DFT results

| Crystal | Space group | Case | Method | Remark | Result |
|---|---|---|---|---|---|
| hydrogen-terminated silicon (111) with one hydrogen atom on every surface atom | - | band of the Si-H stretch of SiH bonded to three Si (the higher in wavenumber of 2 such; 2 modes per cell) at the reacting site after the step Si-H* + Hf(NEtMe)4 → Si-Hf(NEtMe)3* + HNEtMe, A_cell = 1.2 nm² | DFT-PBEsol | the product may have lower forms | harmonic wavenumber (intensity-weighted mean) 2099 cm-1 |
| alpha-cristobalite SiO₂ (101) surface carrying 4.9 × 10¹⁴ single silanols/cm² | - | band of the umbrella of SiH3 bonded to O (one mode per cell) at the reacting site before the step O-SiH3* + H2O → O-SiH2(OH)* + H2 (earlier: SiH3(NiPr2) binds at O-H and loses NiPr2 as HNiPr2), A_cell = 1.6 nm² | r²SCAN+rVV10 | such values missed their lab check in r2SCAN+rVV10 | harmonic wavenumber 996 cm-1; harmonic wavenumber with D in place of H 773 cm-1 |
| hafnium(IV) oxide | Pca2₁ | Hᵢ-Hᵢ associate, charge 0, C1 symmetry, local vibrational mode: the highest of 4, mainly a stretch of H-H | RPBE at r²SCAN's lattice | - | harmonic wavenumber 4132 cm-1 |
| beta-Si3N4 | P63/m | interstitial Si, charge +3, Cs symmetry, local vibrational mode: the 2nd highest of 2 found about its light atoms, mostly of atoms other than the defect's Si, in a phonon gap | HSE06 at r²SCAN's lattice | its lab check passed, but had no case like this; further local modes may be missing; may lie within the host's longitudinal optical band | harmonic wavenumber 766 cm-1 |
| wurtzite GaN | P63mc | As on N's site next to interstitial H, charge -1, Cs symmetry, local vibrational mode: the 3rd highest of 3 | RPBE at r²SCAN's lattice | - | harmonic wavenumber 1172 cm-1 |
| 4H-SiC | P63mc | interstitial C next to interstitial O, 4H polytype, charge 0, C1 symmetry, local vibrational mode: the highest of 6 | DFT (r2SCAN) | - | harmonic wavenumber 1254 cm-1; harmonic wavenumber (¹³C in place of ¹²C at the defect's C) 1221 cm-1; harmonic wavenumber (¹⁸O in place of ¹⁶O at the defect's O) 1252 cm-1; harmonic wavenumber (¹³C in place of ¹²C at a C 1.52 Å from the defect's C) 1245 cm-1 |
| OH-terminated α-Al₂O₃(0001) with 15.3 bridging OH nm⁻² | - | band of the O-H stretch of weakly hydrogen-bonded OH bonded to two Al (one mode per cell) at the reacting site after the step O-H* + HfI4 → O-HfI3* + HI, A_cell = 1.4 nm² | r²SCAN+rVV10 | such values missed their lab check in r2SCAN+rVV10; the product may have lower forms | harmonic wavenumber 3748 cm-1; harmonic wavenumber with D in place of H 2730 cm-1 |
| HfZrO4 | Pc | Si on Hf's site next to a vacancy of Zr, polar orthorhombic phase, Hf and Zr in alternate (001) planes, charge -4, C1 symmetry, local vibrational mode: the 3rd highest of 4, mostly of atoms other than the defect's Si | DFT (r2SCAN) | its lab check passed, but had no case like this | harmonic wavenumber 831 cm-1; harmonic wavenumber (³⁰Si in place of ²⁸Si at the defect's Si) 830 cm-1 |
| gallium monoarsenide | - | Sn_Ga-Hᵢ associate, charge 0, C3v symmetry, local vibrational mode: the highest of 2, mainly a stretch of Sn-H | DFT (r2SCAN) | - | harmonic wavenumber 1452 cm-1; harmonic wavenumber (64-site cell, one k-point) 1470 cm-1; harmonic wavenumber (D in place of the defect's H) 1030 cm-1 |
| hydroxylated (1̄11) face of monoclinic-phase ZrO₂ with singly coordinated OH at 2.3 nm⁻², bridging OH at 2.3 nm⁻² and molecular H₂O at 2.3 nm⁻² | - | band of the O-H stretch of hydrogen-bonded OH2 bonded to Zr (3 modes per cell), A_cell = 1.3 nm² | DFT-PBEsol | such values missed their lab check in r2SCAN+rVV10 | harmonic wavenumber (intensity-weighted mean) 2622 cm-1 |
| aluminium nitride | - | Sc_Al-Hᵢ associate, charge -1, Cs symmetry, local vibrational mode: the 3rd highest of 3 | PBEsol at r²SCAN's lattice | - | harmonic wavenumber 1253 cm-1 |
| gaseous CuF(OH) | - | name: fluoro(hydroxo)copper | ωB97X-D3(BJ) | - | harmonic wavenumber (mode 1 of 6 in ascending order) 59 cm-1; harmonic wavenumber (mode 2 of 6 in ascending order) 188 cm-1; harmonic wavenumber (mode 3 of 6 in ascending order) 605 cm-1; harmonic wavenumber (mode 4 of 6 in ascending order) 703 cm-1; harmonic wavenumber (mode 5 of 6 in ascending order) 778 cm-1; harmonic wavenumber (mode 6 of 6 in ascending order) 3866 cm-1 |